{"compound": "polar orthorhombic (Pca21) HfO2 with Al on 6.25% of the cation sites and F on 3.12% of the anion sites", "system": "stress-free, one quasi-random Hf30Al2O62F2 cell, uniform polarization reversal with the polar and spacer layers swapping roles", "method": "r2SCAN+rVV10", "remark": "not checked against measurements", "energy barrier to polarisation reversal, ΔE_b [meV per formula unit]": 68.2, "ΔE between final and initial polarization states, E_final − E_initial, with dopants kept on their original sites [meV per formula unit]": 31.9, "ferroelectric polarization P_s along c, half of the total reversal 2P_s [μC/cm²]": 46.0}
{"compound": "polar orthorhombic (Pca21) Hf0.5Zr0.5O2 with Y on 6.25% of the cation sites, Gd on 6.25% of the cation sites and compensating vacancies on 3.12% of the O sites", "system": "stress-free, one quasi-random Hf14Zr14Y2Gd2O62 cell, lowest unconstrained path found for polarization reversal in 32 formula units", "method": "PBEsol", "remark": "not checked against measurements", "energy barrier to polarisation reversal, ΔE_b [meV per formula unit]": 62.5}
{"compound": "vacancy-compensated Ba-doped Pca2₁ ZrO2, Ba on 3.12% of cation sites and vacancies on 1.56% of O sites", "system": "(001) film, in-plane biaxial strain -2%, a single quasi-random Zr31BaO63 configuration, best (lowest) unconstrained path found for reversing P in 32 f.u.", "method": "PBEsol", "remark": "not checked against measurements; the path passes a structure below both polar states", "energy barrier to polarisation reversal, ΔE_b [meV per formula unit]": 24.9}
{"compound": "In/Ta co-substituted Pca2₁ ZrO2 (In on 6.25% of cation sites, Ta on 6.25% of cation sites)", "system": "no applied stress, one quasirandom Zr28In2Ta2O64 supercell, single-domain homogeneous reversal, Pbcm-mediated, O crossing from one side of the cation planes to the other", "method": "PBEsol", "remark": "not checked against measurements", "energy barrier to polarisation reversal, ΔE_b [meV per formula unit]": 131.8, "ΔE between final and initial polarization states, E_final − E_initial, with dopants kept on their original sites [meV per formula unit]": 0.6, "ferroelectric polarization P_s along c, half of the total reversal 2P_s [μC/cm²]": 66.9}
{"compound": "Nb,N-codoped polar orthorhombic HfO2 (Pca2₁) with Nb on 6.25% of cation sites and N on 3.12% of anion sites", "system": "zero pressure, single Hf30Nb2O62N2 SQS realization, uniform (no nucleation or domain walls) switching through the tetragonal phase", "method": "r2SCAN", "remark": "not checked against measurements; the tetragonal structure is distorted", "energy barrier to polarisation reversal, ΔE_b [meV per formula unit]": 72.5, "ΔE between final and initial polarization states, E_final − E_initial, with dopants kept on their original sites [meV per formula unit]": -2.1, "ferroelectric polarization P_s along c, half of the total reversal 2P_s [μC/cm²]": 51.4}
{"compound": "vacancy-compensated Ca-doped Pca2₁ HfO2, Ca on 3.12% of cation sites and vacancies on 1.56% of O sites", "system": "(111) thin film, in-plane biaxial strain -2%, one Hf31CaO63 quasirandom supercell, homogeneous ferroelectric switching along the polar/spacer layer-exchange path", "method": "LDA", "remark": "not checked against measurements", "energy barrier to polarisation reversal, ΔE_b [meV per formula unit]": 63.6, "ΔE between final and initial polarization states, E_final − E_initial, with dopants kept on their original sites [meV per formula unit]": 31.1, "ferroelectric polarization P_s along c, half of the total reversal 2P_s [μC/cm²]": 55.7}
{"compound": "In-doped wurtzite AlN with In on 16.7% of cation sites", "system": "(0001) film, in-plane biaxial strain +2%, a single quasi-random Al40In8N48 configuration, best (lowest) unconstrained path found for reversing P in 48 f.u.", "method": "r2SCAN", "remark": "not checked against measurements", "energy barrier to polarisation reversal, ΔE_b [meV per formula unit]": 81.5}
{"compound": "vacancy-compensated Gd-doped Pca2₁ ZrO2, Gd on 6.25% of cation sites and vacancies on 1.56% of O sites", "system": "(111) thin film, in-plane biaxial strain +1%, one Zr30Gd2O63 quasirandom supercell, homogeneous ferroelectric switching along the polar/spacer layer-exchange path", "method": "HSE06 on r2SCAN+rVV10 geometries", "remark": "not checked against measurements", "energy barrier to polarisation reversal, ΔE_b [meV per formula unit]": 14.9}
{"compound": "Be/O co-substituted wurtzite Al0.67Sc0.33N (8.33% of cation sites Be, 8.33% of anion sites O)", "system": "zero stress, single Al28Sc16Be4N44O4 SQS, homogeneous polarization switching via the nonpolar h-BN-like phase", "method": "HSE06 on r2SCAN+rVV10 geometries", "remark": "not checked against measurements", "energy barrier to polarisation reversal, ΔE_b [meV per formula unit]": 92.6}
{"compound": "vacancy-compensated B-doped Pca2₁ Hf0.5Zr0.5O2, B on 12.5% of cation sites and vacancies on 3.12% of O sites", "system": "zero stress, one Hf14Zr14B4O62 SQS supercell, best unconstrained minimum-energy path found for switching 32 f.u.", "method": "r2SCAN", "remark": "not checked against measurements", "energy barrier to polarisation reversal, ΔE_b [meV per formula unit]": 62.9}
{"compound": "B-doped wurtzite GaN with B on 16.7% of cation sites", "system": "(0001) film, in-plane biaxial strain -3%, a single quasi-random Ga40B8N48 configuration, best (lowest) unconstrained path found for reversing P in 48 f.u.", "method": "LDA", "remark": "not checked against measurements", "energy barrier to polarisation reversal, ΔE_b [meV per formula unit]": 124.9}
{"compound": "vacancy-compensated Lu-doped Pca2₁ HfO2, Lu on 6.25% of cation sites and vacancies on 1.56% of O sites", "system": "zero pressure, single Hf30Lu2O63 SQS realization, uniform (no nucleation or domain walls) switching through the tetragonal phase", "method": "HSE06 on r2SCAN+rVV10 geometries", "remark": "not checked against measurements; the tetragonal structure is distorted", "energy barrier to polarisation reversal, ΔE_b [meV per formula unit]": 60.7}